DFT results

Q: What does r2SCAN on HSE06 geometries give for a carbon–hafnium defect pair (C_O–Hf_Zr) in monoclinic zirconium oxide (P21/c, monoclinic) (charge -1, spin 1/2, on the O site with 4 Zr at a mean 2.21 Å, about C1 symmetry, nucleus: Zr with 6 O at 2.06 to 2.33 Å and 1 C at 2.19 Å, 2.19 Å from the atom with the most spin) (remark: this charge is never the stable one)?
A: The e²qQ/h (⁹¹Zr) is -25.9 MHz and the spin density integrated over the atom's Voronoi cell is 0.022 electrons.

Q: What does HSE06 give for a nitrogen–strontium defect pair (N_O–Sr_Hf) in ordered Hf0.5Zr0.5O2 (Pc, monoclinic) (polar orthorhombic phase, Hf and Zr in alternate (001) planes, charge +2, spin 1/2, on the O site with 2 Hf and 1 Zr at a mean 2.11 Å, about C1 symmetry, nucleus: Zr with 6 O at 1.99 to 2.48 Å and 1 N at 2.23 Å, 2.23 Å from the atom with the most spin)?
A: The e²qQ/h (⁹¹Zr) is 72.3 MHz, the quadrupole asymmetry parameter is 0.88, the spin density integrated over the atom's Voronoi cell is 0.018 electrons, the s-projected spin magnetization within the atom's PAW sphere is 0.004 electrons, the integrated p spin density inside the atomic PAW sphere is 0.003 electrons and the d-orbital spin population in the atom's PAW sphere is 0.010 electrons.

Task: estimate the HSE06 result for an aluminum–aluminum defect pair (Al_Si–Al_Si) in zircon-type ZrSiO4 (charge -1, spin 1/2, about Cs symmetry, nucleus: Zr with 8 O at 2.08 to 2.32 Å, 2.22 Å from the atom with the most spin) (remark: this charge is never the stable one).
Answer: e²qQ/h (⁹¹Zr) 12.4 MHz, quadrupole asymmetry parameter 0.82, spin density integrated over the atom's Voronoi cell -0.012 electrons, s-projected spin magnetization within the atom's PAW sphere -0.002 electrons, integrated p spin density inside the atomic PAW sphere -0.001 electrons and d-orbital spin population in the atom's PAW sphere -0.009 electrons